Calculated properties

Crystal & Symmetry & Method & Energy relative to the R-3c structure [meV/atom] \\
\hline
monoclinic LiNbO$_{3}$ & C2/m & PW91 & 20.22 \\